Simulation summary

PET-OMat-S (machine-learned potential) predicts that V(Ta)[0] in L12 Co3Ta (32-atom simulation cell, Co-rich chemical potentials) has a defect formation energy of 3.2 eV.
PET-OMat-S (machine-learned potential) predicts that a neutral Al-on-Ni antisite in TiNi2Al3 (P-3m1) (24-atom cell, from the pure elements) has a defect formation energy of 0.6 eV.
PET-OMAD-S (machine-learned potential) predicts that V(Ru)[0] in ruthenium aluminide (R-3m) (in-plane strain: +1% biaxial, plane: (111), cell size: 32 atoms, μ_Ru at the Ru-rich limit) has a defect formation energy of 1.4 eV.
SevenNet-l3i5 (machine-learned potential) predicts that V(C)[0] (next to 4 W) in WSiC2 (P3m1) (supercell size: 32 atoms, reference: pure elements) has a defect formation energy of -0.5 eV.
WC predicts that Mn(Ta)[0] (site 2 of 2) in MnTa4S8 (P6_3/mmc) (supercell size: 26 atoms, reference: pure elements) (remark: doubtful: it includes the strain energy of another functional's geometry) has a defect formation energy of 2.0 eV.
r²SCAN+D4 predicts that V(Al)[0] (next to 1 As, 2 P and 1 Sb) in Al5PAs3Sb (P1) (supercell size: 30 atoms, reference: pure elements) (remark: doubtful: it includes the strain energy of another functional's geometry) has a defect formation energy of 4.2 eV.
DFT-LDA gives Ge(Si)[0] (next to 1 Ge and 3 Si) in Sn3Ge4Si3 (Cm) (supercell size: 30 atoms, reference: pure elements) (remark: doubtful: it includes the strain energy of another functional's geometry) a defect formation energy of -0.1 eV.
PET-OMat-S (machine-learned potential) gives Mg(Y)[0] (next to 12 Y) in YMg (P-6m2) (24-atom simulation cell, Mg-rich chemical potentials) a defect formation energy of 0.0 eV.